First-principles data

Calculations on β-silver(I) molybdate with revPBE+D3 (remark: D3 may have made this false; of the electrons alone, at long wavelengths) yield a refractive index of 2.27 and a birefringence of 0.000.